{"compound": "reaction Al(N(CH3)2)2(iPr-amd)* → Al(N(CH3)2)(iPr-amd)* + N(CH3)2* on Al-terminated θ-CuAl2(001)", "system": "iPr-amd: N,N'-diisopropylacetamidinate", "method": "harmonic transition-state theory on optB88-vdW//rev-vdW-DF2", "remark": "the same calculation in rev-vdW-DF2 missed its lab check on barriers", "200 °C forward rate constant, log10(k/s⁻¹)": 6.7, "300 °C forward rate constant, log10(k/s⁻¹)": 7.8, "400 °C forward rate constant, log10(k/s⁻¹)": 8.6, "log10 of the reverse reaction rate per site in s⁻¹ at unit coverages and 300 °C": 4.9, "log10 of the fraction of gas-phase collisions with the surface that lead to reaction at 300 °C": 0.0}
{"compound": "one Sb atom on free-standing pristine monolayer 1T-HfS2", "method": "HSE06+rVV10 on r²SCAN+rVV10 geometries", "remark": "not checked against measurements; may not be converged", "permeation barrier across the sheet, referenced to the landing site [eV]": 3.73}
{"compound": "Si-terminated TiSi(210) slab with SiHBr3 adsorbed (bulk axes b < c < a)", "method": "RPBE//rev-vdW-DF2", "remark": "the same calculation in rev-vdW-DF2 missed its lab check on binding energies; some starts fell apart, so it may be short-lived", "harmonic-oscillator adsorption free energy at 10 Pa, 200 °C [eV]": 0.82, "harmonic-oscillator adsorption free energy at 10 Pa, 300 °C [eV]": 1.08, "harmonic-oscillator adsorption free energy at 10 Pa, 400 °C [eV]": 1.34}
{"compound": "Cd-substituted GaAs (F-43m, 3.7% Cd occupancy on the Ga site, 8.1×10²⁰ cm⁻³)", "system": "periodic neutral impurities, r2SCAN lattice of the undoped host, spin-orbit coupling neglected", "method": "HSE06 on r²SCAN geometries", "remark": "this method missed its lab check", "rigid-band blue shift of the absorption edge of the undoped host at the same hole density [eV]": 0.480, "m_opt (pristine host, rigid-band model, equal hole density) [m₀]": 0.408, "unscreened ħω_p (undoped host, rigid bands, same hole concentration) [eV]": 1.66}